optB88-vdW//rev-vdW-DF2 gives *HCHO → *CH2 + *O on Ir(111) predosed with chlorine to 7.8 atoms nm⁻² (in-plane cell area 1.03 nm²) (remark: the same calculation in rev-vdW-DF2 missed its lab check on clean surfaces' barriers; the barrier may be too high, as the path starts above the reactants' lowest state; the search may have missed a lower arrangement of the layer; a lower path, on which other bonds change too, may exist) a TS energy vs. gas-phase reactant of 1.82 eV and a transition-state destabilization relative to the clean surface, both energies referenced to the gas (positive = less stable) of 1.90 eV.
r²SCAN+rVV10//rev-vdW-DF2 gives the reaction Al(CH3)3* → Al(CH3)2* + CH3* on Ru(10-15) precovered with 2.4 Me-amd per nm² (1.69 nm² cell, Me-amd: N,N'-dimethylacetamidinate) (remark: the same calculation in rev-vdW-DF2 missed its lab check on clean surfaces' barriers; the barrier may be far too high, as the path may not begin at the reactant's lowest pose; any barrier to entering the layer is left out) a TS energy vs. gas-phase reactant of -1.93 eV.
r²SCAN+rVV10//rev-vdW-DF2 predicts that the dissociation of adsorbed N2O to adsorbed N2 and O on Mo(110) with 2.3 preadsorbed acetylacetonate ligands per nm² (1.75 nm² cell, acac: acetylacetonate) (remark: the same calculation in rev-vdW-DF2 missed its lab check on clean surfaces' barriers; the layer has a lower arrangement that the search missed; the layer rearranges into a higher form than its reference, and a lower one may exist) has a TS energy vs. gas-phase reactant of -3.03 eV.